DFT results

LDA run on TiMnS4 [P2/m], S-site I (I_S) (next to 1 Mn and 2 Ti), sublattice concentration 1/24 finished: density of states within about 0.4 eV of the Fermi energy = 0.440 states/eV per atom, spin polarization near the Fermi level = -32.27 %, total magnetization of the cell = 17.1 Bohr magnetons, largest single-site spin moment (m_max) = 2.682 Bohr magnetons